Calculated properties

Ca8PdAu2 (Cm) by r²SCAN → g(EF) 0.69 per eV per atom
Sc8PTe3S3 (R-3m) by r²SCAN → g(EF) 0.37 per eV per atom
Mn2AlC (R3m) by r²SCAN → g(EF) 0.35 per eV per atom
Ag3Sn (Imm2) by r²SCAN → g(EF) 0.27 per eV per atom
ScMg2Zn3 (P-3m1) by r²SCAN → g(EF) 0.33 per eV per atom
Ti2MoGe2 (P4/mbm) by r²SCAN → g(EF) 0.32 per eV per atom
Ag3GaAl (Cmcm) by r²SCAN → g(EF) 0.24 per eV per atom
SrMgPt2In (I-4m2) by r²SCAN → g(EF) 0.40 per eV per atom
TiNbAlC (P-6m2) by r²SCAN → g(EF) 0.32 per eV per atom
ScAuGe (P-6m2) by r²SCAN → g(EF) 0.13 per eV per atom
Hf2CuN (Cmcm) by r²SCAN → g(EF) 0.35 per eV per atom
Ba4SiTeI2 (P2/m) by r2SCAN+rVV10 → g(EF) 0.049 per eV per atom
Hf2Nb3Ge4 (P21/c) by r²SCAN → g(EF) 0.34 per eV per atom
Sc3Cu3Ge2Si (P-62m) by r²SCAN → g(EF) 0.15 per eV per atom
Ba5GeSi2 (I4/mcm) by r²SCAN → g(EF) 0.35 per eV per atom
NbRuZn4 (F-43m) by r²SCAN → g(EF) 0.47 per eV per atom